FeAsSe [P21] by r2SCAN meta-GGA => Fe 3d orbital occupancy per atom 7.0, occupied Fe 3d band center relative to the valence band maximum -1.36 eV, As 4s orbital occupancy per atom 1.7, occupied As 4s band center relative to the valence band maximum -10.72 eV, As 4p orbital occupancy per atom 3.4, occupied As 4p band center relative to the valence band maximum -3.33 eV
orthorhombic AlSrAs [Pnma] by r2SCAN+rVV10 => Al 3p orbital occupancy per atom 2.2, As 4s orbital occupancy per atom 1.6, E_F-referenced center of mass of the occupied As 4s partial DOS -11.30 eV, As 4p orbital occupancy per atom 4.4, E_F-referenced center of mass of the occupied As 4p partial DOS -2.92 eV
orthorhombic SnCuAs2 [Pmn21] by r2SCAN meta-GGA => Cu 3d orbital occupancy per atom 9.7, E_F-referenced center of mass of the occupied Cu 3d partial DOS -2.98 eV, Sn 5s orbital occupancy per atom 1.4, E_F-referenced center of mass of the occupied Sn 5s partial DOS -7.80 eV, Sn 5p orbital occupancy per atom 2.2, As 4s orbital occupancy per atom 1.7
monoclinic In3W2Sc4C3 [C2/c] by r2SCAN meta-GGA => In 5p orbital occupancy per atom 2.3, E_F-referenced center of mass of the occupied In 5p partial DOS -2.74 eV, C 2p orbital occupancy per atom 3.3, E_F-referenced center of mass of the occupied C 2p partial DOS -3.78 eV
La3Fe3Ga [Cmcm] by r2SCAN meta-GGA => Ga 4s orbital occupancy per atom 1.3, E_F-referenced center of mass of the occupied Ga 4s partial DOS -6.56 eV, Ga 4p orbital occupancy per atom 2.5, E_F-referenced center of mass of the occupied Ga 4p partial DOS -2.06 eV
hexagonal Al3PdY3Ge2 [P-62m] by r2SCAN meta-GGA => Y 4d orbital occupancy per atom 2.2, E_F-referenced center of mass of the occupied Y 4d partial DOS -2.67 eV, Pd 4d orbital occupancy per atom 9.2, E_F-referenced center of mass of the occupied Pd 4d partial DOS -4.24 eV, Al 3p orbital occupancy per atom 2.2, E_F-referenced center of mass of the occupied Al 3p partial DOS -3.51 eV
triclinic ZnCoO5P [P-1] by r2SCAN+U => Zn 3d orbital occupancy per atom 9.9, occupied Zn 3d band center relative to the valence band maximum -4.74 eV, Co 3d orbital occupancy per atom 6.8, occupied Co 3d band center relative to the valence band maximum -4.68 eV, P 3p orbital occupancy per atom 1.0, occupied P 3p band center relative to the valence band maximum -5.64 eV
triclinic C17H17BrN2 [P-1] by r2SCAN+rVV10 => C 2p orbital occupancy per atom 2.8, occupied C 2p band center relative to the valence band maximum -5.08 eV, H 1s orbital occupancy per atom 0.7, occupied H 1s band center relative to the valence band maximum -5.63 eV, N 2p orbital occupancy per atom 3.4, occupied N 2p band center relative to the valence band maximum -4.13 eV
orthorhombic GaBiO3 [Pnma] by r2SCAN meta-GGA => Bi 6s orbital occupancy per atom 1.8, occupied Bi 6s band center relative to the valence band maximum -8.41 eV, Bi 6p orbital occupancy per atom 1.2, occupied Bi 6p band center relative to the valence band maximum -4.00 eV, Ga 4s orbital occupancy per atom 0.5, occupied Ga 4s band center relative to the valence band maximum -6.62 eV
rhombohedral Ti12Zr6O [R-3m] by r2SCAN meta-GGA => Zr 4d orbital occupancy per atom 3.3, E_F-referenced center of mass of the occupied Zr 4d partial DOS -1.60 eV, Ti 3d orbital occupancy per atom 2.8, E_F-referenced center of mass of the occupied Ti 3d partial DOS -1.33 eV, O 2p orbital occupancy per atom 4.9, E_F-referenced center of mass of the occupied O 2p partial DOS -7.54 eV
tetragonal BiPt2Y2 [P4/mbm] by r2SCAN meta-GGA => Y 4d orbital occupancy per atom 2.0, E_F-referenced center of mass of the occupied Y 4d partial DOS -2.95 eV, Pt 5d orbital occupancy per atom 9.1, E_F-referenced center of mass of the occupied Pt 5d partial DOS -3.28 eV, Bi 6s orbital occupancy per atom 1.7, E_F-referenced center of mass of the occupied Bi 6s partial DOS -11.26 eV
Ti(IO3)4 [P-1] by r2SCAN meta-GGA => Ti 3d orbital occupancy per atom 1.9, occupied Ti 3d band center relative to the valence band maximum -3.45 eV, I 5p orbital occupancy per atom 2.2, occupied I 5p band center relative to the valence band maximum -5.02 eV, O 2p orbital occupancy per atom 4.9, occupied O 2p band center relative to the valence band maximum -2.26 eV